According to PET-MAD-S 1.6 (machine-learned potential), Ta3In2Te6 in R32 has a bulk modulus of 37 GPa.